First-principles data

A C atom (bonded to 3 F and C; one of 2 alike) of intact adsorbed hexafluoroacetylacetone (enol) on bare Si(100), with buckled dimers (p(2×2)) (coverage 0.85 per nm²) was studied in r²SCAN ΔSCF on r²SCAN+rVV10 geometries (remark: not checked against measurements; less sure, as electrons probably drifted into a level that the hole pulls down), where its C 1s binding energy shift referenced to gas-phase 1,1,1,5,5,5-hexafluoro-2,4-pentanedione (C bonded to 3 F and C), mean over 2 such atoms equals -1.73 eV and its final-state (screening) part of the C 1s shift (relative to C bonded to 3 F and C in gaseous Hhfac, a mean over 2 such atoms) equals -1.39 eV.